Calculated properties

CrNi2Ir (Pmma) was studied in DFT-r2SCAN, where its E_f equals -0.05 eV atom⁻¹.